Calculated properties

crystal; symmetry; functional; remark; ΔEf [eV atom⁻¹]
orthorhombic magnesium indate (MgIn₂O₄); Cmce; DFT-PBEsol; -; -1.8
Ti4VSn3; I4/mmm; DFT-PBEsol; -; -0.3
tetragonal Y₄La₄Ba; I4/mmm; DFT-PBEsol; -; 0.1
monoclinic Tl₄SrBaTe₄; P2/m; rVV10; -; -0.9
orthorhombic Zn₃HgSe₃Te; Imm2; DFT-r2SCAN; -; -0.6
HfFe2In; P4/mmm; MACE-MPA-0 (machine-learned potential); -; 0.0
orthorhombic ScSe₂; Pmmn; DFT-PBEsol; -; -1.4
trigonal PtBaTeS₆; P312; MACE-MPA-0 (machine-learned potential); -; -0.4
Y2ScInN; P4/mmm; DFT-r2SCAN; -; -1.2
cubic In₂Ca₆O; Fm-3m; SevenNet-l3i5 (machine-learned potential); -; -0.9
monoclinic C₆H₈N₂O₄; P2₁/c; DFT (LDA); doubtful: it includes the strain energy of another functional's geometry; -0.6
P13C2; R-3m; DFT-r2SCAN; -; 0.8